Calculated properties

tetragonal TiNbPt₂ in P4/mmm
functional: r2SCAN
Ti-3d N(E_F) per eV per Ti atom: 0.79
Nb-4d N(E_F) per eV per Nb atom: 0.87
Pt-5d N(E_F) per eV per Pt atom: 0.29